Computed values

LAK on r2SCAN geometries gives an In atom (bonded to 6 O; to 7 O without the defect; 2.63 Å from the defect) at an O vacancy holding one H (charge +1; as H on metal; the missing O was bonded to 4 In; nearest metals In at 2.0 Å, In at 2.3 Å, In at 2.6 Å, In at 2.7 Å and Ga at 3.4 Å) in amorphous In-Ga-Zn-O (In:Ga:Zn = 10:1:1) (remark: such values missed their lab check, which had only other elements; a learned potential made the glass) a C_Q(¹¹⁵In) of -155 MHz.

HSE06 on r2SCAN geometries predicts that an In atom (bonded to 5 O; 3.69 Å from the defect) at an O vacancy (charge +2; the missing O was bonded to 1 In, 1 Ga and 1 Zn; nearest metals Ga at 2.1 Å, In at 2.5 Å, Zn at 2.5 Å, In at 3.3 Å and Ga at 3.4 Å) in amorphous InGaZnO4 of low density (4.75 g/cm³) (remark: such values missed their lab check, which had only other elements; a learned potential made the glass; the sign means little, as η is near 1) has a C_Q(¹¹⁵In) of -143 MHz.

r2SCAN with semicore states predicts that an In atom (bonded to 6 O at 2.05 to 2.44 Å) in amorphous indium-gallium oxide (3:1 In:Ga) (sample 1, generated by quenching, no defect introduced) (remark: such values missed their lab check, which had only other elements; a learned potential made the glass) has a C_Q(¹¹⁵In) of -308 MHz.

r²SCAN predicts that an In atom (bonded to 6 O at 2.09 to 2.35 Å) in amorphous In-Ga-Zn-O (In:Ga:Zn = 2:1:1) (sample 5, generated by quenching, no defect introduced) (remark: such values missed their lab check, which had only other elements; a learned potential made the glass; the sign means little, as η is near 1) has a C_Q(¹¹⁵In) of 177 MHz and a quadrupolar asymmetry of 0.95.

r²SCAN predicts that an In atom (bonded to 5 O; 3.68 Å from the defect) at interstitial H (charge -1; as H on metal; nearest metals Zn at 1.7 Å, In at 2.1 Å, Ga at 2.2 Å, In at 3.2 Å and In at 3.7 Å) in amorphous In-Ga-Zn-O (In:Ga:Zn = 4:1:1) (remark: such values missed their lab check, which had only other elements; a learned potential made the glass; usually not the lowest form at this charge; includes a lasting rearrangement of the glass) has a C_Q(¹¹⁵In) of -145 MHz and a quadrupolar asymmetry of 0.84.

LAK on r2SCAN geometries gives an In atom (bonded to 5 O at 2.05 to 2.20 Å) in amorphous In₂O₃ (sample 3, generated by quenching, no defect introduced) (remark: such values missed their lab check, which had only other elements; a learned potential made the glass) a C_Q(¹¹⁵In) of -183 MHz.

LAK on r2SCAN geometries gives an In atom (bonded to 4 O; to 5 O without the defect; 2.58 Å from the defect) at an O vacancy holding one H (charge +1; as H on metal; the missing O was bonded to 3 In and 1 Ga; nearest metals In at 1.9 Å, In at 2.2 Å, In at 2.6 Å, Ga at 2.7 Å and In at 3.8 Å) in amorphous In-Ga-Zn-O (In:Ga:Zn = 3:2:1) (remark: such values missed their lab check, which had only other elements; a learned potential made the glass) a C_Q(¹¹⁵In) of 190 MHz.

HSE06 on r2SCAN geometries predicts that an In atom (bonded to 4 O and 1 H; to 5 O without the defect; 2.17 Å from the defect) at an O vacancy holding one H (charge +1; as H on metal; the missing O was bonded to 4 In; nearest metals In at 2.1 Å, In at 2.2 Å, In at 2.8 Å, Zn at 3.2 Å and In at 3.2 Å) in amorphous indium-zinc oxide (1:1 In:Zn) (remark: such values missed their lab check, which had only other elements; a learned potential made the glass; includes a lasting rearrangement of the glass; the sign means little, as η is near 1) has a C_Q(¹¹⁵In) of 213 MHz.

HSE06 on r2SCAN geometries gives an In atom (bonded to 6 O; to 5 O without the defect; 2.55 Å from the defect) at interstitial H (charge -1; as a hydroxyl; nearest metals Ga at 2.5 Å, In at 2.6 Å, Ga at 2.6 Å, In at 2.8 Å and Ga at 2.9 Å) in amorphous indium-gallium oxide (1:2 In:Ga) (remark: such values missed their lab check, which had only other elements; a learned potential made the glass; metals trap two of the electrons, and in HSE06 such forms are almost never as stable as charge +1; includes a lasting rearrangement of the glass) a C_Q(¹¹⁵In) of 191 MHz.

LAK on r2SCAN geometries predicts that an In atom (bonded to 6 O at 2.07 to 2.36 Å) in amorphous In-Ga-Zn oxide (In:Ga:Zn = 3:1:1) (defect-free, quenched sample 2) (remark: such values missed their lab check, which had only other elements; a learned potential made the glass) has a C_Q(¹¹⁵In) of 206 MHz.